Simulation summary

CCN* dissociation into CN* and C* on Ir(111) by rev-vdW-DF2 (remark: not checked against measurements) -> ΔE of reaction with adsorbates at infinite separation 0.16 eV
Mo(110), with half a layer of O in threefold hollows (2×1), surface Mo atom (bonded to 2 O and 10 Mo, and to F of the adsorbate; 1.1 Å below the adsorbate-free surface's top heavy atom; one of 3 alike) beside reacted SF6 (split into F3S (on O) and 3 × F (on Mo)), coverage 0.89 per nm² by r2SCAN+rVV10 (remark: other products may be lower) -> min. Mo-O bond distance 2.01 Å, longest Mo-O bond distance 2.08 Å, smallest bonded Mo–Mo distance 2.62 Å, length of the longest molybdenum–molybdenum bond 3.21 Å, distance from surface Mo to the bonded F atom of the adsorbate 2.15 Å
S substituting for one Ni atom at a depth of 0.3 Å in Ni/Si-terminated NiSi(111), axes b < a < c, S relaxes off the site by rev-vdW-DF2 -> z(S) − z(top atoms of clean surface) 0.80 Å, off-centre displacement of the sulfur atom 1.65 Å, distance between S and the closest Si atom 2.31 Å, Bader net atomic charge Q(S) -1.11 e, maximum host-atom displacement 0.82 Å
NH2* → NH* + H* on N-precovered, Si-terminated tetragonal MoSi2(112) (9.7 N/nm²), 1.24 nm² cell by optB88-vdW//rev-vdW-DF2 (remark: the same calculation in rev-vdW-DF2 missed its lab check on clean surfaces' barriers; the layer has a lower arrangement that the search missed; the barrier may be too high, as the path starts above the reactants' lowest state; the surface itself rearranges; may include a further rebuilding of the surface; the barrier may be too low, as DFT didn't follow the whole path) -> transition-state energy relative to that on the clean surface, both referenced to the gas phase -0.29 eV
SiBr(ads) + H(ads) → HBr(ads) + Si(ads) on Si-terminated tetragonal WSi2(112) by rev-vdW-DF2 (remark: not checked against measurements) -> ΔE of reaction with adsorbates at infinite separation 1.31 eV
gas-phase ion-pair formation e⁻ + SiMe2(NMe2) → SiMe2⁺ + NMe2⁻ + e⁻ by ωB97M-V//ωB97X-D3(BJ) (remark: not checked against measurements) -> thermochemical onset at 0 K 10.05 eV
non-crystalline In–Ga–Zn oxide with [In]:[Ga]:[Zn] = 1:1:2, Ga atom (bonded to 4 O; 3.21 Å from the defect) at interstitial H (charge -1; as H on metal; nearest metals Ga at 1.6 Å, Zn at 1.9 Å, Zn at 2.3 Å, In at 3.0 Å and Zn at 3.2 Å) by LAK on r2SCAN geometries (remark: such values missed their lab check; a learned potential made the glass; usually not the lowest form at this charge; includes a lasting rearrangement of the glass) -> ⁷¹Ga NMR quadrupolar coupling parameter C_Q -13.1 MHz
vacuum-separated HfO2 (-101) slab containing 12 cation layers and constructed from the monoclinic structure (space group P21/c), bare by r2SCAN+rVV10 (remark: not checked against measurements; the k-mesh can miss a band edge) -> energy from the valence band maximum to the vacuum level (average of both surfaces) 6.88 eV, electron affinity averaged over both surfaces 2.40 eV, calculated band-gap energy (counting any surface states) 4.5 eV